DFT results

## NiWN₂ in P6₃/mmc, no. 194
r2SCAN results
ρ: 11.81 g/cc
energy relative to competing phases: 94 meV atom⁻¹
E_coh: 5.81 eV atom⁻¹

## TiAl₄C₄ in P-3m1, no. 164
PBE results
ρ: 3.33 g/cc
energy relative to competing phases: 63 meV atom⁻¹
E_coh: 5.80 eV atom⁻¹
N(EF): 0.22 per eV per atom

## CdRh2O4 in Fd-3m
r2SCAN results
ρ: 7.46 g/cc
energy relative to competing phases: -52 meV atom⁻¹
E_coh: 4.38 eV atom⁻¹

## Sc₂Pt₂Sn in P4/mbm, no. 127
r2SCAN results
ρ: 10.47 g/cc
energy relative to competing phases: 35 meV atom⁻¹
E_coh: 5.69 eV atom⁻¹
N(EF): 0.50 per eV per atom

## CoGeF₈ in P-1, no. 2
r2SCAN+U results
ρ: 3.87 g/cc
energy relative to competing phases: -1 meV atom⁻¹

## MnAuZn in I4mm, no. 107
r2SCAN results
ρ: 11.18 g/cc
E_coh: 2.94 eV atom⁻¹
N(EF): 0.214 per eV per atom

## MnH2 in P41212
r2SCAN results
ρ: 3.19 g/cc
energy relative to competing phases: 39 meV atom⁻¹
E_coh: 2.64 eV atom⁻¹

## Ag2ZnSnTe4 in I-4
r2SCAN+rVV10 results
ρ: 5.98 g/cc
energy relative to competing phases: 18 meV atom⁻¹
E_coh: 2.92 eV atom⁻¹